Calculated properties

| formula | space group | theory | result |
|---|---|---|---|
| Ti₂TaGe₆ | No. 21 | DFT (r2SCAN) | bare plasma frequency ωpl 4.28 eV; root-mean-square Fermi velocity 6.08 ×10⁵ m/s; resistivity–mean free path product (ρλ) 17.3 ×10⁻¹⁶ Ω m²; ωp,min 4.08 eV; ħω_p (max) 4.39 eV; figure of merit ρλ along the optimal transport axis 16.2 ×10⁻¹⁶ Ω m² |
| TaMo2Fe9 | R-3m | DFT (r2SCAN) | bare plasma frequency ωpl 2.71 eV; root-mean-square Fermi velocity 2.12 ×10⁵ m/s; resistivity–mean free path product (ρλ) 15.8 ×10⁻¹⁶ Ω m²; current spin polarization 20 % |
| VCr2Pt9 | P4/mmm | DFT (r2SCAN) | bare plasma frequency ωpl 4.41 eV; root-mean-square Fermi velocity 3.05 ×10⁵ m/s; resistivity–mean free path product (ρλ) 8.85 ×10⁻¹⁶ Ω m²; ωp,min 4.05 eV; ħω_p (max) 4.59 eV; figure of merit ρλ along the optimal transport axis 8.20 ×10⁻¹⁶ Ω m² |
| CaIrGe₃ | No. 107 | DFT (r2SCAN) | bare plasma frequency ωpl 4.19 eV; root-mean-square Fermi velocity 6.43 ×10⁵ m/s; resistivity–mean free path product (ρλ) 18.9 ×10⁻¹⁶ Ω m²; ωp,min 3.78 eV; ħω_p (max) 4.89 eV; figure of merit ρλ along the optimal transport axis 13.5 ×10⁻¹⁶ Ω m² |
| ordered La₂BiTe₀.₅Se₀.₅ | No. 10 | r2SCAN+rVV10 | bare plasma frequency ωpl 3.29 eV; root-mean-square Fermi velocity 5.61 ×10⁵ m/s; resistivity–mean free path product (ρλ) 26.5 ×10⁻¹⁶ Ω m²; ωp,min 3.10 eV; ħω_p (max) 3.42 eV; figure of merit ρλ along the optimal transport axis 24.1 ×10⁻¹⁶ Ω m² |
| LaPdSn₃ | No. 107 | DFT (r2SCAN) | bare plasma frequency ωpl 4.15 eV; root-mean-square Fermi velocity 8.39 ×10⁵ m/s; resistivity–mean free path product (ρλ) 24.6 ×10⁻¹⁶ Ω m²; ωp,min 2.45 eV; ħω_p (max) 4.77 eV; figure of merit ρλ along the optimal transport axis 19.2 ×10⁻¹⁶ Ω m² |
| MgRh₆B₅ | No. 12 | DFT (r2SCAN) | bare plasma frequency ωpl 3.13 eV; root-mean-square Fermi velocity 4.50 ×10⁵ m/s; resistivity–mean free path product (ρλ) 23.5 ×10⁻¹⁶ Ω m²; ωp,min 2.50 eV; ħω_p (max) 3.72 eV; figure of merit ρλ along the optimal transport axis 16.7 ×10⁻¹⁶ Ω m² |
| Bi2CuZrS5 | Cmc21 | r2SCAN+rVV10 | bare plasma frequency ωpl 1.87 eV; root-mean-square Fermi velocity 3.62 ×10⁵ m/s; resistivity–mean free path product (ρλ) 55.1 ×10⁻¹⁶ Ω m²; ωp,min 0.93 eV; ħω_p (max) 2.75 eV; figure of merit ρλ along the optimal transport axis 26.4 ×10⁻¹⁶ Ω m² |